Calculated properties

DFT-PBEsol gives tetragonal HfZrO4 (space group I4_1/a) a ΔE_mix vs. P42/nmc HfO2 and P42/nmc ZrO2 of -0.070 meV atom⁻¹.